| compound | symmetry | system | functional | remark | result |
|---|---|---|---|---|---|
| IGZO | P2/m | V<sub>O</sub>–N<sub>O</sub>, Ga and Zn ordered in rows, charge 0, spin 1/2, on the O site with 2 Ga and 2 Zn at a mean 1.99 Å and the O site with 2 Ga and 2 Zn at a mean 2.03 Å, about C1 symmetry, nucleus: In with 6 O at 2.14 to 2.22 Å, 3.6 Å from the atom with the most spin | HSE06 | this charge is never the stable one; the isotropic part lacks core polarization | A(¹¹⁵In) principal value (smallest in magnitude) 66.2 MHz; A(¹¹⁵In) principal value (second largest in magnitude) 66.5 MHz; largest-magnitude principal value of the ¹¹⁵In hyperfine tensor 71.9 MHz |
| the gas-phase dissociative ionization e⁻ + HCOOH → HCO + OH⁺ + 2 e⁻ | - | parent molecule: formic acid | ωB97M-V//ωB97X-D3(BJ) | - | thermodynamic threshold energy at 0 K 17.62 eV |
| the gas-phase ion-pair formation e⁻ + Si2H5(NiPr2) → SiH2(NiPr2)⁺ + SiH3⁻ + e⁻ | - | parent molecule: (diisopropylamino)disilane | PBE0-D3(BJ)//ωB97X-D3(BJ) | not checked against measurements | thermodynamic threshold energy at 0 K 7.79 eV |
| gallium arsenide | - | H<sub>As</sub> center | G0W0@r2SCAN + r2SCAN relaxation energies | spin-orbit coupling matters here, and is left out; not converged with the cell's size; not checked against measurements | (0/−2) thermodynamic transition level above the valence band edge 1.17 eV |
| an isolated pair of neutral La and Ir atoms | - | lowest electronic state found, relative to the separate atoms | scalar-relativistic r2SCAN | not checked against measurements; r2SCAN's free La atom has a configuration that isn't the lowest in ωB97M-V; lacks spin-orbit coupling, which matters here | potential energy of interaction with the atoms 1.8 Å apart -2.353 eV; potential energy of interaction with the atoms 2 Å apart -6.345 eV |
| AlH<sub>2</sub>(N(CH<sub>3</sub>)<sub>2</sub>)* → AlH(N(CH<sub>3</sub>)<sub>2</sub>)* + H* on Al/Co-terminated CoAl(110) | - | - | rev-vdW-DF2 | this method puts whole depositions too far uphill | reaction energy for separately adsorbed reactants and products -0.16 eV |
| bare RuAl(110) | - | Pt atom (bonded to 3 C, and to 2 Al and 2 Ru of the surface) of intact adsorbed Pt(MeCp)Me3, coverage 1.00 per nm² | PBEsol ΔSCF on r2SCAN+rVV10 geometries | not checked against measurements; partly dissociated, with a bond stretched by over 18%; at best metastable, as a reacted form is lower; less sure for a transition metal in a compound | core-level Pt 4f7/2 binding-energy shift (relative to Pt bonded to 8 C in gaseous Pt(MeCp)Me3, after adding the adsorbate-free surface's work function) -1.91 eV |
| Ni substituting for Mo at the (112)[1-10] symmetric tilt grain boundary in C11b MoSi2 | - | one solute atom per 0.82 nm² | RPBE | not checked against measurements | ΔE<sub>seg</sub> for the lowest-energy segregation site, bulk MoSi<sub>2</sub> substitutional reference (negative = attractive) -0.56 eV |
| wurtzite-structured AlN(0001) thin film with ruthenium (0001) top and bottom electrodes shorted together | - | 12 cation planes thick, hcp Ru strained to fit the film, abrupt single-domain model | r2SCAN+rVV10 | the same calculation in HSE06 missed its lab check; sensitive to the k-mesh | electron barrier height for polarization directed away from the interface 3.04 eV; electron injection barrier at the electrode to which the polarization points 3.20 eV; p-type Schottky barrier with polarisation pointing away from the interface 1.90 eV; Φ<sub>p</sub> (P pointing toward the interface) 1.73 eV |
| OH-terminated amorphous SiO<sub>2</sub> (4.1 OH nm⁻²) | - | etch step (*O)Si(OH)3 + HF(g) → *OH + SiF(OH)3(g) (HF breaking the last Si-O back bond; once the site has reacted with 2 H2O), Si center with Si-O distances of 1.61, 1.61, 1.63 and 1.65 Å before reaction, 1.63 Å bond cleaved, 1.45 nm² simulation cell | transition-state theory on r2SCAN+rVV10 | this method missed its lab check on barriers; one patch of a glass that a learned potential made; one site of one small amorphous model; the surface is metastable, as it has a lower form | log10 of the reaction rate per free site in s⁻¹ from the gas phase at 1 Torr and 250 °C -4.8; log10 of the reaction rate per free site in s⁻¹ from the gas phase at 1 Torr and 600 °C -2.1; log10(k/s⁻¹) for barrier crossing from the adsorbed state at 25 °C -11.3; log10(k/s⁻¹) for barrier crossing from the adsorbed state at 250 °C -1.4; log10(k/s⁻¹) for barrier crossing from the adsorbed state at 600 °C 3.8 |
| otherwise H-covered 4H-SiC(000-1) with bilayer steps | - | band of the C-H stretch of CH bonded to three Si (one mode per cell) at the reacting site after the step SiH4(g) → SiH3* + H* (at an atom of a step's edge and the lower terrace's nearest (bare Si and bare C); with very narrow terraces), 2.6 nm² cell | rev-vdW-DF2 | the product may have lower forms | harmonic normal-mode frequency 2934 cm⁻¹ |
| copper(I) oxide | Pn-3m | W<sub>Cu</sub> center | HSE06 | spin-orbit coupling matters here, and is left out; less sure for a partly filled d or f shell; a charge may not be stable | (+2/+1) thermodynamic transition level above the valence band edge 0.11 eV; (+2/+1) thermodynamic transition level below the conduction band edge 1.92 eV |